Rb3Ce2TbS6 (space group C2/m)
functional: r2SCAN+rVV10
μ_Ce (excl. Tb 4f moments): 0.99 μB

Tb2CeRb3S6 (space group C2/m, monoclinic)
functional: r2SCAN+rVV10
μ_Ce (excl. Tb 4f moments): 0.99 μB